{"compound": "isolated slab with 6 metal-atom layers built from bulk ferroelectric Pca21 ZrO2 in the (001) orientation", "system": "polar axis c, 1×2 cell, with 2 × (OH⁻ added on the positive face and H⁺ added on the negative face), doped with 1 Al for Zr and 1 interstitial H per 53 Å² cell, dopants in the middle layers", "method": "r²SCAN+rVV10", "remark": "not checked against measurements", "Al solution energy with α-Al2O3 and H2O as reactants and monoclinic ZrO2 as product [eV per Al]": 0.553}
{"compound": "CHC adlayer on the Mo/Si-terminated (110) surface of tetragonal MoSi2", "system": "A = 1.25 nm²", "method": "optB88-vdW//rev-vdW-DF2", "remark": "not checked against measurements; at best metastable in rev-vdW-DF2; lies above a mixture of thinner and denser layers in rev-vdW-DF2", "mean energy of formation per adsorbate from CH4(g) and H2(g) at 7.2 per nm² [eV]": 3.60}
{"compound": "HBr on wurtzite ZnO(0001) hydroxylated with 5.6 bridging OH per square nanometre", "system": "molecular adsorbate, areal density 0.92 nm⁻²", "method": "HSE06-D3//r²SCAN+rVV10", "remark": "not checked against measurements; the slab has an unscreened polarization field; at best metastable, as a reacted form is lower in r2SCAN+rVV10; a bond of the surface opens", "Ead (negative values indicate attraction to the surface) [eV]": -0.23}
{"compound": "bare Ru(0001)", "system": "band of the wag of CH2 bonded to C and S (mixed with the rock of CH3 bonded to C; one mode per cell) at the reacting site after the step EtSH → SEt* + H* (EtSH dissociates at a bond to H), 1.0 nm² cell", "method": "r²SCAN+rVV10", "remark": "not checked against measurements; the product may have lower forms", "IR intensity per cell with the field normal to the surface [km/mol]": 9.7}
{"compound": "amorphous Si2N2O with 1.7 NH2, 3.4 OH and 3.4 NH per nm²", "system": "MoCl5 adsorbed on a full inhibitor layer of (dimethylamino)trimethylsilane (bound by SiMe3(NMe2) + H* → SiC3H9* + C2H7N; 2.5 per nm²), less one molecule per cell,, 1.18 nm² cell", "method": "transition-state theory on rev-vdW-DF2//r²SCAN+rVV10", "remark": "not checked against measurements; one patch of a glass that a learned potential made; the slab has a lower form; with estimated vibrations", "Arrhenius activation energy for molecular desorption (400 °C) [eV]": 0.47, "log10(k_des/s⁻¹) for molecular desorption at 250 °C": 12.0, "log10(k_des/s⁻¹) for molecular desorption at 400 °C": 13.1}
{"compound": "clean Al(110) surface after uptake of 17.8 N atoms/nm²", "system": "removal of one surface atom as Al(g), cell area 0.90 nm²", "method": "rev-vdW-DF2//r²SCAN+rVV10", "remark": "not checked against measurements; a rebuilt layer, which a real surface needn't reach; an upper bound", "ΔE_removal at the most favorable site found, with any ligands drawn from the surface [eV]": 3.89}
{"compound": "the gas-phase reaction WF6 + SiF(OH)(OSiH3)2 → W(OSiF(OSiH3)2)F5 + HF", "system": "second reactant: a molecular model of a silanol beside a fluoride; surface modeled: silica", "method": "transition-state theory with Eckart tunneling on PBE0-D3(BJ)//ωB97X-D3(BJ)", "remark": "not checked against measurements", "log₁₀[k∞(100 °C)/(cm³ molec⁻¹ s⁻¹)]": -24.7, "log₁₀[k∞(200 °C)/(cm³ molec⁻¹ s⁻¹)]": -22.9, "log₁₀[k∞(300 °C)/(cm³ molec⁻¹ s⁻¹)]": -21.8, "log₁₀[k∞(400 °C)/(cm³ molec⁻¹ s⁻¹)]": -20.9}
{"compound": "a Si dangling bond (backed by three Si) near the interface of HfO2/SiO2 on Si(001)", "system": "0.6 Å into the Si from interface 4, the lower (001) face of Si against SiO2, total charge 0, reaction: Si• + NH3 → Si-NH2 + H", "method": "LC-ωPBE + transition-state theory with a kT/h prefactor", "remark": "one path at one site in one model; the bonds that change differ from those named; the released atom ends up bonded, not free; not checked against measurements", "log10 of the zero-point-energy-corrected forward reaction frequency in Hz (s⁻¹) at 125 °C": -2.1, "log10 of the zero-point-energy-corrected forward reaction frequency in Hz (s⁻¹) at 400 °C": 4.2}
{"compound": "YAG (yttrium aluminum garnet)", "space_group": "Ia-3d", "system": "Na incorporated on the Al sublattice, Wyckoff 16a site with 6 O neighbours, mean distance 1.92 Å, chemical potentials set to the elemental phases", "method": "DFT-HSE06", "remark": "a lower state may be missing; not checked against measurements", "E_form (EF at midgap) [eV]": 5.98, "preferred defect charge q with the electron chemical potential at mid-gap [e]": -2, "defect formation energy ΔHD,q (q = -2, EF = EV) [eV]": 12.27}
{"compound": "C2H6 on F- and NH-terminated β-Si3N4(0001) (6.0 and 6.0 per nm², respectively)", "system": "molecular adsorbate, areal density 0.67 nm⁻²", "method": "ωB97M-V//r²SCAN+rVV10", "remark": "not checked against measurements", "Ead (negative values indicate attraction to the surface) [eV]": -0.30}
{"compound": "zinc-blende SiGe", "space_group": "F-43m", "system": "Ga on Si's site next to interstitial H, an ordered alloy, charge 0, Cs symmetry, local vibrational mode: the highest of 4 found about its light atoms, mainly a stretch of Ge-H", "method": "RPBE at r²SCAN's lattice", "remark": "rough, as the stretch pulls hard on its neighbours", "harmonic vibrational frequency (64-site supercell, single k-point) [cm-1]": 1927}
{"compound": "amorphous indium zinc oxide (In:Zn = 1:3 in atomic ratio) with interstitial chlorine", "system": "Fermi level at the conduction band edge, relative to ½Cl2", "method": "DD-PBE0", "remark": "a learned potential made the glass; not checked against measurements", "standard deviation of the site-dependent formation energy for the charge state q = -1 [eV]": 0.21}
{"compound": "a-In–Ga–Zn–O with cation ratio In:Ga:Zn = 5:1:6", "system": "O atom (neighbours Ga at 1.86 Å (which has 3 O), Zn at 1.88 Å (3 O), Zn at 2.01 Å (4 O), In at 2.60 Å (6 O); 2.75 Å from the defect) at an O vacancy (charge +1; the missing O was bonded to 1 In, 1 Ga and 1 Zn; nearest metals Zn at 1.7 Å, Ga at 1.9 Å, In at 2.7 Å, Zn at 3.3 Å and Zn at 3.3 Å)", "method": "LAK on r²SCAN geometries", "remark": "a learned potential made the glass; it may ionize in a larger cell; this form is never the stable one in HSE06", "site-projected s spin magnetisation (PAW sphere) [electrons]": 0.004, "p-orbital spin population in the atom's PAW sphere [electrons]": 0.053}
{"compound": "an O vacancy with added 2 H near the interface of amorphous Al2O3 on bixbyite In2O3(001)", "system": "0.0 Å into the bixbyite In2O3 from interface 1", "method": "DFT-HSE06", "remark": "one site in one model; a metastable level; the passivant doesn't stay bonded at the defect; its depth differs with its charge; this method missed its lab check", "EV-referenced ε(+3/+2) of bixbyite In2O3 [eV]": 0.55}
{"compound": "reaction of Ti(OH)3(NHTi(OH)3) with NH2OH in water to yield Ti(OH)3(ONH2) and Ti(OH)3(NH2)", "system": "undissociated solutes at 1 mol L⁻¹ in pure water, no explicit solvent molecules", "method": "ωB97M-V/SMD//B3LYP-D4", "remark": "checked against only a few measurements", "free energy of reaction ΔGr (T = 25 °C) [kJ mol⁻¹]": -100.0, "electronic reaction energy [kJ mol⁻¹]": -94.5}
{"compound": "Si2=N• dangling bond near the Si3N4/Si(001) interface", "system": "0.1 Å into the amorphous Si3N4 from interface 1, total charge +1, reaction: N-H → bare N + H in a nearby bond", "method": "DFT-r2SCAN", "remark": "one path at one site in one model; a carrier stays in the bands, so the reacting atoms have another charge; only H's modes are counted; not checked against measurements", "forward-barrier shift from zero-point motion with hydrogen [eV]": -0.167, "zero-point energy contribution to the forward reaction barrier for deuterium [eV]": -0.118, "zero-point correction to the reverse barrier with hydrogen [eV]": -0.067, "ZPE correction to the reverse activation energy (D) [eV]": -0.048, "ZPE correction to the reaction energy (H) [eV]": -0.100, "reaction-energy shift from zero-point motion for ²H [eV]": -0.071}